{"formula": "orthorhombic indium niobate (InNbO4)", "sg": "Pnc2", "case": "neutral indium antisite on the niobium site (In_Nb), 24-atom cell, from the pure elements", "xc": "PET-OMat-S+D3(BJ) (machine-learned potential)", "defect formation energy [eV]": 7.37}
{"formula": "tetragonal NaLiPo", "sg": "P4/nmm", "case": "neutral polonium vacancy (V_Po), 24-atom cell, from the pure elements", "xc": "PBEsol+SOC", "remark": "doubtful: it includes the strain energy of another functional's geometry", "defect formation energy [eV]": 2.94}
{"formula": "monoclinic BSF", "sg": "P21/m", "case": "neutral boron vacancy (V_B), 24-atom cell, from the pure elements", "xc": "rVV10", "defect formation energy [eV]": 3.86}
{"formula": "tetragonal LaIr4B4", "sg": "P42/n", "case": "neutral interstitial hydrogen (H_i), 36-atom cell, from the pure elements", "xc": "HSE06 hybrid DFT", "remark": "doubtful: it includes the strain energy of another functional's geometry", "defect formation energy [eV]": 0.68}
{"formula": "MgY8S4", "sg": "C2/m", "case": "neutral Mg-on-Y antisite (site 1 of 2), 26-atom cell, from the pure elements", "xc": "HSE06 hybrid DFT", "remark": "doubtful: it includes the strain energy of another functional's geometry", "defect formation energy [eV]": 1.50}
{"formula": "monoclinic ordered SnS0.75Se0.25Te", "sg": "Cm", "case": "neutral selenium vacancy (V_Se), 48-atom cell, from the pure elements", "xc": "MACE-MPA-0 (machine-learned potential)", "defect formation energy [eV]": 0.86}
{"formula": "monoclinic ZnGa6SnN8", "sg": "Pm", "case": "neutral zinc antisite on the gallium site (Zn_Ga) (site 5 of 6), 32-atom cell, from the pure elements", "xc": "PET-OMat-S (machine-learned potential)", "defect formation energy [eV]": 1.55}
{"formula": "triclinic In4AlN2As3", "sg": "P1", "case": "neutral interstitial nitrogen (N_i), 30-atom cell, from the pure elements", "xc": "DFT (PBEsol)", "defect formation energy [eV]": 1.68}
{"formula": "WMo2SnS8", "sg": "P-6m2", "case": "neutral S-on-Mo antisite, 48-atom cell, from the pure elements", "xc": "rVV10", "defect formation energy [eV]": 5.64}
{"formula": "monoclinic ZrFe4Al8", "sg": "C2/m", "case": "neutral aluminum vacancy (V_Al) (12-fold site), 26-atom cell, from the pure elements", "xc": "PET-OMat-S (machine-learned potential)", "defect formation energy [eV]": 2.25}
{"formula": "monoclinic VNi2Te3", "sg": "P21/m", "case": "neutral tellurium antisite on the nickel site (Te_Ni) (8-fold site), 24-atom cell, from the pure elements", "xc": "rVV10", "defect formation energy [eV]": 2.29}
{"formula": "monoclinic Pb4Sn3S7", "sg": "Cm", "case": "neutral lead vacancy (V_Pb) (site 3 of 4), 42-atom cell, from the pure elements", "xc": "DFT-LDA", "remark": "doubtful: it includes the strain energy of another functional's geometry", "defect formation energy [eV]": 1.86}
{"formula": "BiSb5Se2Te7", "sg": "P3m1", "case": "neutral Te-on-Sb antisite (site 4 of 5), 45-atom cell, from the pure elements", "xc": "r2SCAN+D3(BJ)-ATM", "remark": "doubtful: it includes the strain energy of another functional's geometry", "defect formation energy [eV]": 1.21}
{"formula": "Ba3ScNb2O9", "sg": "P-3m1", "case": "neutral Ba vacancy (site 2 of 2), 45-atom cell, from the pure elements", "xc": "r2SCAN meta-GGA", "defect formation energy [eV]": 3.17}
{"formula": "hexagonal CuGe", "sg": "P63/mmc", "case": "neutral copper antisite on the germanium site (Cu_Ge), 32-atom cell, Ge-rich", "xc": "PET-OMat-S (machine-learned potential)", "defect formation energy [eV]": 0.42}
{"formula": "trigonal Ba3Ti2SnO9", "sg": "P-3m1", "case": "neutral titanium vacancy (V_Ti), 30-atom cell, from the pure elements", "xc": "DFT (PBEsol)", "remark": "doubtful: the cell isn't fully relaxed", "defect formation energy [eV]": 15.12}